Computed values

- Mo-doped Zn2SnO4 (P4122), 6.25% Mo_Zn, 1.5×10²¹ cm⁻³, periodically repeated neutral dopants, site with 6 O neighbors, r2SCAN lattice constants of the pristine host, no SOC: LAK on r2SCAN geometries (remark: not checked against measurements) Mo share of the CB edge 1.7 %, conduction band edge spin splitting (minority minus majority) 0.025 eV